DFT results

Al1 Cu2 In1 O4 [P-3m1], lattice parameters set to Cu2GaAlO4 values; DFT (LDA); calculated direct band gap 1.696 eV
O6 Ti1 W1 Zn1 [Cm]; RPBE; calculated direct band gap 3.006 eV
cubic potassium niobate, (001) in-plane biaxial strain of +1%; DFT (PBEsol); calculated direct band gap 2.126 eV
cubic cesium lead bromide, +1.8% shear deformation between [110] and [001]; HSE06@PBE; calculated direct band gap 1.919 eV